La8SiGeP4Se2 (P-1) by optPBE-vdW (remark: doubtful: it includes the strain energy of another functional's geometry) → alloy formation enthalpy from the P-1 parent compounds La4GeP2Se and La4SiP2Se -1.021 meV/atom